Computed values

HfTiSe6 in Pm, on the lattice of HfTiS6 by HSE06+D3(BJ) => density of states within about 0.2 eV of the Fermi energy 0.111 states/eV per atom